First-principles data

DFT-PBEsol gives Li3LuSc2Te6 (P-31m) (remark: doubtful) a static dielectric constant of 23.